Simulation summary

MgLiBN2 (P4/nmm, No. 129) / HSE06+D3 / calculated band gap 2.87 eV
spinel Cd2SiO4 / HSE06 / calculated band gap 2.88 eV
AgTlCs2Cl6 (Fm-3m, No. 225) / HSE06 / calculated band gap 0.66 eV [lab value: band gap = 1.96 eV (double perovskite, direct, parity-forbidden transition)]
PbGe(BO3)2 (R-3) / r2SCAN / calculated band gap 4.51 eV